Calculated properties

When the gas-phase reaction AlEt2Cl + NH3 → AlEtCl(NH2) + C2H6 is calculated with PBE0-D3(BJ) (remark: not checked against measurements; the barrier from the reactants' complex may be much higher), the enthalpy of activation, ΔH‡, at T = 298 K for a single step, with separated reactants as the zero of enthalpy is -0.8 kJ/mol and the entropy of activation at 298 K and 1 bar (elementary step, from separated reactants) is -155 J/(mol K).
We ran r2SCAN-D4//PBE0-D3(BJ) on the gas-phase reaction GeMe3(NMe2) → GeHMe3 + MeN=CH2 (remark: not checked against measurements) and found that its ΔH‡ (298 K), one step is 318.7 kJ/mol.
When the gas-phase reaction SiF3(NMe2) → SiHF3 + MeN=CH2 is calculated with ωB97M-V//PBE0-D3(BJ) (remark: not checked against measurements), the ΔH‡ (298 K), one step is 326.1 kJ/mol, the single-step Gibbs free energy barrier at 298 K and 1 bar is 326 kJ/mol, the single-step Gibbs free energy barrier at 500 K and 1 bar is 327 kJ/mol and the single-step Gibbs free energy barrier at 700 K and 1 bar is 328 kJ/mol.
When the gas-phase reaction Si(CH3)3(NHSi(CH3)3) + Si(OH)(OSiH3)3 → Si(CH3)3(OSi(OSiH3)3) + Si(CH3)3(NH2) (second reactant: a molecular model of a lone silanol; surface modeled: silica) is calculated with ωB97M-V//ωB97X-D3(BJ) (remark: not checked against measurements), the singlet TS enthalpy relative to isolated reactants (T = 298 K) is 49.1 kJ/mol.
When the gas-phase protolysis Pt(acac)2 + HCl → Pt(acac)Cl + Hacac (Hacac: acetylacetone (enol), acac: acetylacetonate) is calculated with PW6B95-D3(BJ)//ωB97X-D3(BJ) (remark: the same calculation in ωB97M-V missed its lab check on activation energies; the saddle lies below the separated products), the singlet TS enthalpy relative to isolated reactants (T = 298 K) is 108.0 kJ/mol.
We ran r2SCAN-D4//ωB97X-D3(BJ) on the gas-phase ligand exchange Pt(MeCp)(CH3)3 + SiH2Cl2 → PtH(MeCp)(CH3)2 + SiHCl2CH3 (remark: not checked against measurements; part of the path wasn't followed, so the barrier may be higher) and found that its singlet TS enthalpy relative to isolated reactants (T = 298 K) is 120.8 kJ/mol.
When the gas-phase reaction Rh(EtCp)(CO)2 + H2 → RhH(CO)2 + EtCpH is calculated with r2SCAN-D4//PBE0-D3(BJ) (remark: not checked against measurements; the saddle lies below the separated products; oxidative addition wasn't searched), the enthalpy of activation, ΔH‡, at T = 298 K for a single step, with separated reactants as the zero of enthalpy is 135.2 kJ/mol.
We ran r2SCAN-D4//ωB97X-D3(BJ) on the gas-phase reaction HfCp2Cl2 + Si(OH)(CH3)(OSiH3)2 → Hf(OSi(CH3)(OSiH3)2)CpCl2 + CpH (second reactant: a molecular model of a silanol beside a methyl; surface modeled: a low-k organosilicate) (remark: not checked against measurements) and found that its singlet TS enthalpy relative to isolated reactants (T = 298 K) is 27.3 kJ/mol.
We ran r2SCAN-D4//PBE0-D3(BJ) on the gas-phase reaction Mo(NEt2)4 → Mo(NHEt)(NEt2)3 + C2H4 (remark: not checked against measurements) and found that its ΔH‡ (298 K), one step is 260.1 kJ/mol.
When the gas-phase reaction HfCl3(OEt) → HfHCl3 + MeCHO is calculated with ωB97M(2)//PBE0-D3(BJ) (remark: not checked against measurements; the saddle lies below the separated products), the ΔH‡ (298 K), one step is 215.2 kJ/mol.
When the gas-phase reaction Zr(NEt2)4 + NH3 → Zr(NH2)(NEt2)3 + HNEt2 is calculated with ωB97M(2)//PBE0-D3(BJ) (remark: not checked against measurements; the barrier from the reactants' complex may be much higher), the enthalpy of activation, ΔH‡, at T = 298 K for a single step, with separated reactants as the zero of enthalpy is 20.6 kJ/mol.
We ran r2SCAN-D4//PBE0-D3(BJ) on the gas-phase reaction CH3CH2CH2N(CH3)CH3 → HN(CH3)2 + CH3CHCH2 (remark: the same calculation in ωB97M-V missed its lab check on main-group barriers) and found that its enthalpy of activation at 298 K for a single step is 270.3 kJ/mol.
When the gas-phase reaction In(NEtMe)3 + H2O → In(NEtMe)2(OH) + HNEtMe is calculated with r2SCAN-D4//PBE0-D3(BJ) (remark: not checked against measurements; the saddle lies below the separated products; the reactants first form a complex; the barrier from the reactants' complex may be much higher), the enthalpy of activation, ΔH‡, at T = 298 K for a single step, with separated reactants as the zero of enthalpy is -62.6 kJ/mol.
When the gas-phase reaction HfCp2Cl2 + H2O → HfCp2Cl(OH) + HCl is calculated with PBE0-D3(BJ) (remark: not checked against measurements; the saddle lies below the separated products; the barrier from the reactants' complex may be much higher), the enthalpy of activation, ΔH‡, at T = 298 K for a single step, with separated reactants as the zero of enthalpy is 24.1 kJ/mol and the entropy of activation at 298 K and 1 bar (elementary step, from separated reactants) is -158 J/(mol K).
We ran r2SCAN-D4//ωB97X-D3(BJ) on the gas-phase reaction Hf(CH3O)(MeCp)2(CH3) + B(OH)(OSiH3)2 → Hf(OB(OSiH3)2)(CH3O)(MeCp)(CH3) + MeCpH (second reactant: a molecular model of boron's hydroxyl; surface modeled: silica; MeCpH: 1-methylcyclopentadiene) (remark: not checked against measurements; part of the path wasn't followed, so the barrier may be higher) and found that its singlet TS enthalpy relative to isolated reactants (T = 298 K) is 45.2 kJ/mol.
We ran ωB97M-V//PBE0-D3(BJ) on the gas-phase reaction Se(OiPr)2 → SeH(OiPr) + Me2CO (remark: not checked against measurements) and found that its ΔH‡ (298 K), one step is 228.5 kJ/mol, its single-step Gibbs free energy barrier at 298 K and 1 bar is 228 kJ/mol, its single-step Gibbs free energy barrier at 500 K and 1 bar is 228 kJ/mol and its single-step Gibbs free energy barrier at 700 K and 1 bar is 228 kJ/mol.
When the homogeneous gas-phase protolytic reaction between MoO2F2 and CH3OH producing MoO2(CH3O)F and HF is calculated with r2SCAN-D4//ωB97X-D3(BJ) (remark: the same calculation in ωB97M-V missed its lab check on activation energies; the saddle lies below the separated products), the singlet TS enthalpy relative to isolated reactants (T = 298 K) is -2.4 kJ/mol.
We ran PW6B95-D3(BJ)//ωB97X-D3(BJ) on the gas-phase reaction Hf(N(CH3)2)4 + SiH3NHSiH3 → Hf(N(SiH3)2)(N(CH3)2)3 + HN(CH3)2 (second reactant: a molecular model of an imide bridge; surface modeled: silicon nitride) (remark: not checked against measurements) and found that its singlet TS enthalpy relative to isolated reactants (T = 298 K) is -13.7 kJ/mol.
When the gas-phase reaction Zr(NMe2)3(StBu) → Zr(NMe2)3(SH) + Me2C=CH2 is calculated with ωB97M(2)//ωB97M-V (remark: not checked against measurements), the ΔH‡ (298 K), one step is 234.5 kJ/mol.
When the gas-phase reaction NH3 + Si(CH3)(OSiH3)3 → CH4 + Si(NH2)(OSiH3)3 (second reactant: a molecular model of a methyl; surface modeled: a low-k organosilicate) is calculated with CCSD(T)//ωB97X-D3(BJ) (remark: not checked against measurements), the singlet TS enthalpy relative to isolated reactants (T = 298 K) is 211.5 kJ/mol.
We ran ωB97M(2)//ωB97M-V on the gas-phase reaction NbH5 + H2O → NbH4(OH) + H2 (remark: not checked against measurements; the reactants first form a complex; the barrier from the reactants' complex may be much higher) and found that its enthalpy of activation, ΔH‡, at T = 298 K for a single step, with separated reactants as the zero of enthalpy is -68.8 kJ/mol.
We ran PBE0-D3(BJ) on the gas-phase reaction ZnMe(NMe2) → ZnHMe + MeN=CH2 (remark: not checked against measurements) and found that its ΔH‡ (298 K), one step is 172.9 kJ/mol and its Δ‡S (one step, 298 K, 1 bar) is 2 J/(mol K).
When the gas-phase silylation Ti(N(CH3)2)3Cp + SiH4 → Ti(N(CH3)2)2(SiH3)Cp + HN(CH3)2 is calculated with PBE0-D3(BJ)//ωB97X-D3(BJ) (remark: not checked against measurements), the singlet TS enthalpy relative to isolated reactants (T = 298 K) is 105.5 kJ/mol.
When the vapor-phase reaction of the trimethylenemethane complex Ru(TMM)(CO)2 with NH3 yielding RuH(NH2)(TMM)(CO)2 (tmm: trimethylenemethane) is calculated with PBE0-D3(BJ)//ωB97X-D3(BJ) (remark: the same calculation in ωB97M-V missed its lab check on activation energies), the singlet TS enthalpy relative to isolated reactants (T = 298 K) is 88.8 kJ/mol.
When the gas-phase reaction HfCp2Cl2 + B(OH)(OSiH3)2 → Hf(OB(OSiH3)2)CpCl2 + CpH (second reactant: a molecular model of boron's hydroxyl; surface modeled: silica) is calculated with ωB97M-V//ωB97X-D3(BJ) (remark: not checked against measurements; part of the path wasn't followed, so the barrier may be higher), the singlet TS enthalpy relative to isolated reactants (T = 298 K) is 70.6 kJ/mol.
We ran ωB97M-V//ωB97X-D3(BJ) on the gas-phase reaction HCl + SiH(NH2)3 → H2 + SiCl(NH2)3 (second reactant: a molecular model of a hydride on nitride; surface modeled: silicon nitride) (remark: not checked against measurements) and found that its singlet TS enthalpy relative to isolated reactants (T = 298 K) is 86.6 kJ/mol.
We ran ωB97M(2)//PBE0-D3(BJ) on the gas-phase reaction Te(NMe2)2 + NH3 → Te(NH2)(NMe2) + HNMe2 (remark: not checked against measurements; the barrier from the reactants' complex may be much higher) and found that its enthalpy of activation, ΔH‡, at T = 298 K for a single step, with separated reactants as the zero of enthalpy is 79.6 kJ/mol.
When the gas-phase reaction AlHMe2 → AlMe + CH4 is calculated with CCSD(T)//PBE0-D3(BJ) (remark: not checked against measurements), the ΔH‡ (298 K), one step is 305.7 kJ/mol.
We ran ωB97M(2)//PBE0-D3(BJ) on the gas-phase reaction Hf(OtBu)4 + HF → HfF(OtBu)3 + tBuOH (remark: not checked against measurements; the saddle lies below the separated products; the reactants first form a complex; the barrier from the reactants' complex may be much higher) and found that its enthalpy of activation, ΔH‡, at T = 298 K for a single step, with separated reactants as the zero of enthalpy is -45.0 kJ/mol.
When the gas-phase reaction between MoOCl4 and SiH2Cl2 yielding the addition product Mo(SiH2ClO)Cl5 is calculated with PW6B95-D3(BJ)//ωB97X-D3(BJ) (remark: not checked against measurements), the singlet TS enthalpy relative to isolated reactants (T = 298 K) is 92.8 kJ/mol.
We ran ωB97M-V//ωB97X-D3(BJ) on the gas-phase reaction between MoO2Br2 and H2O yielding the addition product MoO(OH)2Br2 (remark: not checked against measurements) and found that its singlet TS enthalpy relative to isolated reactants (T = 298 K) is 76.9 kJ/mol.
We ran PBE0-D3(BJ)//ωB97X-D3(BJ) on the gas-phase ligand-exchange reaction MoO2Cl2 + Zn(C2H5)2 → MoO2(C2H5)Cl + Zn(C2H5)Cl (remark: not checked against measurements) and found that its singlet TS enthalpy relative to isolated reactants (T = 298 K) is 0.8 kJ/mol.